## C3Si3Sn2Zr2 (space group P3m1)
DFT (PBEsol) results
mean atomic volume: 16.2 Å³ per atom

## ScB3P4 (space group Amm2), on the lattice of AlB3P4
DFT-LDA results
DOS within ~0.4 eV of EF: 0.192 states/eV per atom

## strontium tin zirconium oxide (Sr2SnZrO6) (space group P4/mmm), external pressure of 12 GPa
DFT (PBEsol) results
dilatation ΔV/V: -6.207 %

## B6InP2Sb5 (space group R3m)
MACE-MPA-0 (machine-learned potential) results
B0: 50 GPa